With r²SCAN+rVV10, we obtain for ErNb4Se8 (P-6m2) (remark: 4f levels left out) a calculated band gap of 0.00 eV.
Calculations on monoclinic Sn2Ta2O7 (No. 15) with r2SCAN yield a calculated band gap of 2.75 eV.
With r2SCAN, we obtain for Hf2N2Te (P63/mmc) a calculated band gap of 0.00 eV.
Calculations on tetragonal La3ScMo8Al16 (No. 139) with r2SCAN yield a calculated band gap of 0.00 eV.
Calculations on La11TcTe11S6I (Cm) with r²SCANh yield a calculated band gap of 0.93 eV.
Calculations on rhombohedral VOsIrZn (No. 166) with r2SCAN yield a calculated band gap of 0.00 eV.
With HSE06, we obtain for monoclinic EuB2O4 (No. 14) a calculated band gap of 4.00 eV.
With HSE06, we obtain for monoclinic LiZn2AlS4 (No. 7) a calculated band gap of 4.19 eV.